Simulation summary

PbSi3C (C2/m, no. 12) by GGA-PBE => density 5.303 g/cm³, mean NN distance 2.112 Å, cell length a 11.19 Å, unit-cell parameter b 3.120 Å, unit cell dimension c 12.15 Å, lattice parameter β (conventional cell) 116.3 °
Ta2NbPS10 (Pmm2, no. 25) by GGA-PBEsol => density 4.457 g/cm³, mean NN distance 2.283 Å, cell length a 4.525 Å, unit-cell parameter b 8.609 Å, unit cell dimension c 7.712 Å, average distance from the S site to the atoms in its nearest-neighbour shell 2.355 Å
CoFeF4 (Cmmm, no. 65) by GGA-PBE => density 4.301 g/cm³, mean NN distance 2.026 Å, cell length a 6.690 Å, unit-cell parameter b 6.782 Å, unit cell dimension c 3.247 Å, average of the 6 shortest interatomic distances from the Fe site 2.076 Å
rock-salt HgS (Fm-3m) by GGA-PBEsol => density 9.470 g/cm³, mean NN distance 2.732 Å, cell length a 5.465 Å, average of the 6 shortest interatomic distances from the Hg site 2.732 Å [observed: HgS (cinnabar, P3121): density 8.19 g/cm³]
HfSi4C4Sn (R3m, no. 160) by rev-vdW-DF2 => density 5.775 g/cm³, mean NN distance 2.017 Å, cell length a 3.114 Å, unit cell dimension c 47.00 Å, average distance from the Hf site to the atoms in its nearest-neighbour shell 2.822 Å
MgCdNF (P-6m2, no. 187), P = 5 GPa by GGA-PBEsol => density 5.072 g/cm³, mean NN distance 2.168 Å, average distance from the Mg site to the atoms in its nearest-neighbour shell 2.168 Å
ordered ZnS0.5Se0.5 (I-42m, no. 121) by GGA-PBEsol => density 4.832 g/cm³, mean NN distance 2.356 Å, cell length a 5.500 Å, unit cell dimension c 21.97 Å
ordered Sb2Se0.5S0.5 (Pc, no. 7) by GGA-PBEsol => density 6.442 g/cm³, mean NN distance 2.695 Å, cell length a 6.963 Å, unit-cell parameter b 11.46 Å, unit cell dimension c 4.029 Å, lattice parameter β (conventional cell) 106.4 °
ordered Zr0.5Hf0.5Si0.5Ge0.5 (Pmm2, no. 25) by LDA => density 8.779 g/cm³, mean NN distance 2.693 Å, cell length a 3.866 Å, unit-cell parameter b 7.476 Å, unit cell dimension c 4.849 Å, average of the 10 shortest interatomic distances from the Hf site 2.891 Å
TeCrO6 (Amm2) by rev-vdW-DF2 => density 4.268 g/cm³, mean NN distance 1.768 Å, cell length a 7.138 Å, unit-cell parameter b 5.481 Å, unit cell dimension c 5.482 Å, average of the 6 shortest interatomic distances from the Te site 1.933 Å
NiTe (P63/mmc) by GGA-PBEsol => density 8.655 g/cm³, mean NN distance 2.581 Å, cell length a 3.800 Å, unit cell dimension c 11.43 Å, average of the 6 shortest interatomic distances from the Ni site 2.598 Å [observed: NiTe (imgreite, P63/mmc): density 8.47 g/cm³ (calculated from X-ray cell)]
ReO3-type WO3, -3% strain applied along the [001] axis by GGA-PBEsol => density 7.156 g/cm³, mean NN distance 1.877 Å, shortest W–neighbor distance in the first coordination shell 1.847 Å, first-shell W bond distance (max.) 1.908 Å, average strain perpendicular to the loading direction 0.211 % [observed: unstrained WO3 (monoclinic, P21/c): density 7.2 g/cm³]